Computed values

Formula; System; Functional; Remark; Result
cleavage of the Si-N bond in Si(NH2)3-NHSi(OH)3 (a Si3N4 model cluster) by aqueous F⁻; 3 additional explicit H₂O, etchant at 1 mol L⁻¹, associative reaction path; LC-ωPBE-D3(BJ)/SMD//B3LYP-D4; this method missed its lab check; "G_rel of the reactant complex (RC) at 25 °C, with the infinitely separated reactants set to zero 24.2 kJ mol⁻¹; free energy of the Si–F bond-forming transition state TS1 relative to the isolated reactants at 25 °C 57.5 kJ mol⁻¹; relative Gibbs energy of intermediate 1 (adduct, 25 °C, separated reactants = 0) 46.9 kJ mol⁻¹; Gibbs energy ΔG of the 2nd intermediate (addition complex) relative to the infinitely separated reactants at 25 °C 12.1 kJ mol⁻¹; free energy of the H-transfer transition state TS3 relative to the isolated reactants at 25 °C 48.6 kJ mol⁻¹; Gibbs free energy change for forming the third intermediate (adduct) from the isolated reactants at 25 °C 38.4 kJ mol⁻¹"
the aqueous cleavage of the Al-O bond of [Al(OH)3-OSi(OH)3]⁻ (a cluster model of a silicate of Al) by water; 3 further explicit waters, in pure water, hydrolysis; LC-ωPBE-D3(BJ)/SMD//B3LYP-D4; "this method missed its lab check; includes the metal's uptake of water; the metal may hold too few waters; forms with a further bridge, which can be much lower, were left out"; "G_rel of the reactant complex (RC) at 25 °C, with the infinitely separated reactants set to zero 0.6 kJ mol⁻¹; Gibbs energy of the transition state relative to the separated reactants (Al-O breaks and 2 H transfers, 25 °C) 67.4 kJ/mol; G_rel of the product complex (25 °C, reference: infinitely separated reactants) 18.5 kJ mol⁻¹"